Simulation summary

formula	symmetry	case	theory	remark	result
hexafluorobutadiene adsorbed on fluorinated monoclinic HfO2(001), with 7.6 bridging F per nm²	-	coverage 0.95 per nm², reacted: split into C4F5 (on Hf and O) and F (on Hf), 1 C-F bond opened	r2SCAN+rVV10	not checked against measurements; one of several forms of this termination; the surface is metastable, as it has a lower form; other products may be lower	adsorption energy of the reacted state relative to the gas-phase molecule (negative if exothermic) -2.27 eV
clean AlAs(110) surface	-	reaction Be (adatom) + Al (top layer) → Be (top layer) + Al (adatom) (an adatom's exchange into the top layer), cell cross-section 1.36 nm² parallel to the surface	transition-state theory on RPBE//r2SCAN+rVV10	not checked against measurements	log k (base 10, s⁻¹), 400 °C 9.8; log k (base 10, s⁻¹), 550 °C 10.3; log k (base 10, s⁻¹), 700 °C 10.7
the gas-phase reaction Li(OiPr) → Li(OH) + propene	-	-	transition-state theory on PBE0-D3(BJ)	not checked against measurements	log10(k∞/s⁻¹) at 200 °C -12.9; log10(k∞/s⁻¹) at 300 °C -8.3; log10(k∞/s⁻¹) at 400 °C -5.0
first transition state (TS1) along the pathway by which HF breaks the Zr–O bond of ZrF3-OZr(OH)3 (a cluster representing ZrO2) in water	-	3 further explicit waters, etchant at 1 mol/L, a path on which the metal first binds the new group; at this point: Zr-F forms and H transfer	B3LYP-D4/C-PCM	-	distance between the central Zr and the leaving O 2.166 angstrom; imaginary-mode frequency νi (magnitude) 87 cm⁻¹; d(Zr–F) of the forming bond 3.200 angstrom; angle between the forming bond and the leaving-group bond 92 deg
bare NiAl(110)	-	surface Al atom (bonded to 6 Ni and 2 Al, and to F of the adsorbate; 0.2 Å above the adsorbate-free surface's top heavy atom; one of 2 alike) beside intact adsorbed TiF4, coverage 1.08 per nm²	r2SCAN ΔSCF on r2SCAN+rVV10 geometries	its lab check passed, but had no case like this	binding energy offset of the aluminum 2p3/2 photoemission peak from the substrate's own peak 0.57 eV; Al 2p3/2 CLS in the initial-state approximation, relative to the substrate peak 0.59 eV; final-state (screening) contribution to the Al 2p3/2 binding energy shift from the substrate line -0.02 eV
α-cristobalite SiO2(101) surface with 4.9 single silanol groups per nm²	-	Hf atom (in C11H13Hf; bonded to 11 C, and to O of the surface) of the adsorbed product of the step O-H* + HfCp2Me2 → O-Hf(C5H5)2Me* + CH4, surface coverage 0.61 nm⁻²	HSE06 ΔSCF on r2SCAN+rVV10 geometries	its lab check passed, but had no case like this; its calibration, in a metal, may not carry over; the product may have lower forms; less sure for a transition metal in a compound	Hf 4f7/2 core ionization energy (relative to the vacuum level of the surface with no adsorbate, calibrated using one experimental peak) 21.36 eV
the gas-phase reaction In(NMe2)(OiPr)2 → In(NMe2)(OiPr) + OiPr	-	-	a collision-limit estimate on CCSD(T)//PBE0-D3(BJ)	not checked against measurements	log₁₀ of the upper-bound high-pressure-limit rate coefficient in s⁻¹ at 200 °C -14.3; log₁₀ of the upper-bound high-pressure-limit rate coefficient in s⁻¹ at 300 °C -8.2; log₁₀ of the upper-bound high-pressure-limit rate coefficient in s⁻¹ at 400 °C -3.9
gaseous Ni(O)H	-	name: hydridooxonickel	ωB97X-D3(BJ)	a ground state's spin is unsure	q_Hirshfeld(Ni) 0.41 e; q_Hirshfeld(O) -0.25 e; q_Hirshfeld(H) -0.16 e; Hirshfeld atomic spin population of nickel 1.83; Hirshfeld atomic spin population of oxygen 1.13; Hirshfeld atomic spin population of hydrogen 0.03
substrate-free 1L 2H-WS2 containing an intralayer N interstitial	-	-	dielectric-dependent range-separated hybrid r2SCAN	-	charge state with the lowest formation energy at midgap EF 0.00 e; upper end of the range of stable charges 1 e; minimum stable defect charge q_min -1 e
hydroxylated m-ZrO2(-111), bridging OH coverage 4.5 nm⁻²	-	reaction Ru(tmm)(CO)3 → RuC7H6O3* (in which its C bonds to the surface's O; Ru(tmm)(CO)3 = tricarbonyl(trimethylenemethane)ruthenium), surface cell area 1.33 nm², p = 10 Pa	transition-state theory on optB88-vdW//r2SCAN+rVV10	r2SCAN+rVV10 missed its lab check on sticking probabilities; the product can fall back, so it assumes a further step that takes 1 s; with estimated vibrations	log₁₀ of the net reaction rate per surface site (s⁻¹) at 150 °C, side reactions ignored -8.7; log₁₀ of the net reaction rate per surface site (s⁻¹) at 250 °C, side reactions ignored -9.8; log₁₀ of the net reaction rate per surface site (s⁻¹) at 350 °C, side reactions ignored -10.5; log₁₀ of the net reaction rate per surface site (s⁻¹) at 450 °C, side reactions ignored -10.9
a-In–Ga–Zn–O with cation ratio In:Ga:Zn = 1:1:2	-	O atom (bonded to 1 In and 3 Zn; 3.54 Å from the defect) at an O vacancy (charge +2; the missing O was bonded to 1 In, 1 Ga and 2 Zn; nearest metals Zn at 2.4 Å, In at 2.4 Å, Zn at 2.6 Å, Ga at 2.8 Å and Ga at 3.6 Å)	HSE06 on r2SCAN geometries	such values missed their lab check; a learned potential made the glass; includes a lasting rearrangement of the glass	C_Q(¹⁷O) 3.46 MHz
bare Cu(111) versus amorphous SiO2 with 4.1 OH per nm²	-	initial uptake of isopropoxodimethylaluminium after the inhibitor acetylacetone (enol) (100 Pa; a layer with a one-molecule gap in each cell wherever it stays), precursor at 10 Pa	transition-state theory on rev-vdW-DF2//r2SCAN+rVV10 (no better than guessing on published processes)	this method missed its lab check on sticking probabilities; first steps on ideal surfaces, not a film's selectivity; one patch of a glass that a learned potential made; the reference surface relaxed to a lower form; the slab has a lower form; this approach missed its lab check on selectivity; uptake on Cu(111) is rough; uptake on SiO2 may be too high	log10[uptake rate on Cu(111) / uptake rate on SiO2] at 150 °C -0.4
anatase TiO2	I41/amd	sodium at the titanium position (NaTi)	DFT-HSE06	this charge state isn't settled	minimum Na–O interatomic distance in charge state -3 2.11 angstrom; off-center distance of the Na dopant, charge state -3 0.00 angstrom
amorphous In-Ga-Zn oxide (In:Ga:Zn = 1:3:2)	-	O atom (bonded to 2 Ga and 2 Zn; 3.48 Å from the defect) at interstitial H (charge +1; as a hydroxyl; nearest metals Ga at 2.4 Å, Zn at 2.6 Å, In at 2.6 Å, Ga at 2.7 Å and Zn at 2.9 Å)	HSE06 on r2SCAN geometries	such values missed their lab check; a learned potential made the glass; the sign means little, as η is near 1	C_Q(¹⁷O) -2.01 MHz
Cu(111) (clean surface)	-	C atom (bonded to 3 H and C; one of 2 alike) of intact adsorbed acetylacetone (enol), surface coverage 1.14 nm⁻²	r2SCAN ΔSCF on r2SCAN+rVV10 geometries	not checked against measurements	core-level C 1s binding-energy shift (relative to C bonded to 3 H and C in gaseous Hacac, 1.50 Å from its heavy neighbour, after adding the adsorbate-free surface's work function) -1.02 eV; initial-state part of the C 1s shift (relative to C bonded to 3 H and C in gaseous Hacac, 1.50 Å from its heavy neighbour, after adding the adsorbate-free surface's work function) 1.11 eV; final-state (screening) part of the C 1s shift (relative to C bonded to 3 H and C in gaseous Hacac, 1.50 Å from its heavy neighbour, after adding the adsorbate-free surface's work function) -2.13 eV
AlPt	P213	freestanding 2.19 nm thick membrane with (100) surface orientation, made, thickness: 18 atomic layers, termination on both faces: Al/Pt cut 0.92 Å above the next Al/Pt layer, temperature: 300 K, current direction: more conductive in-plane <100>	RPBE on rescaled r2SCAN geometries	not checked against measurements	Sharvin conductance per unit width with EF shifted by -0.2 eV 7.93 G₀/nm; Sharvin conductance per unit width with EF shifted by -0.1 eV 7.10 G₀/nm; Sharvin conductance per unit width with EF shifted by +0.1 eV 5.39 G₀/nm; Sharvin conductance per unit width with EF shifted by +0.2 eV 6.26 G₀/nm